Simulation summary

crystal, space group, system, functional, remark, "log₁₀ c_eq (dissolved P atoms per host atom, T = 100 °C)", "log₁₀ c_eq (dissolved P atoms per host atom, T = 400 °C)", "log₁₀ c_eq (dissolved P atoms per host atom, T = 800 °C)"
W, Pm-3n, "interstitial P, under 1 bar each of PH3 and H2, if no compound forms", r2SCAN+rVV10 on rescaled r2SCAN geometries, not checked against measurements, -51.0, -28.1, -17.4
IrO2, P42/mnm, "interstitial P, under 1 bar of P2, if no compound forms", RPBE on rescaled r2SCAN geometries, not checked against measurements, -24.1, -15.8, -11.8